Calculated properties

Task: estimate the r2SCAN result for AlB2-type MnB2.
Answer: total magnetic moment per atom 0.00 μB/atom
As measured, it has a saturation moment per atom of 0.0633 μB (AlB2 type).

Q: What does r2SCAN+rVV10 with HSE06 band edges give for Fm-3m BaO(100) covered by P42/mnm IrO2(110) (remark: this method failed a lab check: a barrier's change between two metals on one substrate)?
A: The n-SBH is 1.63 eV and the p-SBH is 1.59 eV.

Task: estimate the r2SCAN+rVV10 result for Fm-3m MgS(100) with a Fm-3m ThN(100) overlayer (remark: this method failed a lab check: work of separation).
Answer: interfacial work of separation 1.72 J m⁻²

Q: What does r2SCAN+rVV10 give for monolayer GaTe on TiTe2?
A: The unrelaxed work of separation W_sep is 0.228 J m⁻², the interface distance d is 3.77 angstrom, the contact work function is 5.02 eV and the VL shift on addition of the two-dimensional layer is -0.203 eV.